A sheet of HfZrS3Se (C2/m) (1 layer) was studied in rVV10, where its formation energy per atom equals -1.51 eV atom⁻¹.